First-principles data

compound  space group  case  functional  result
ZnO  -  phosphorus dopant on an oxygen site, q = -1  r2SCAN  radial distance R of the 3 nearest Zn atoms from P 2.20 Å; P–Zn bond-stretching force constant (3 nearest Zn neighbours) 9.9 eV/Å²; distance between P and its 4th closest Zn neighbour 2.21 Å; bond-stretching force constant k between P and its 4th closest Zn atom 9.3 eV/Å²
ZnInGaO4  R3m  P on O's site, ordered model, (3 Ga + 1 Zn)-coordinated O site, charge +1, P relaxed off the site  r2SCAN  shortest P–Zn distance among the neighbors of P and of its initial site 3.16 Å; radial force constant for the shortest P–Zn contact (counting Zn atoms neighbouring P or its unrelaxed site) 0.7 eV/Å²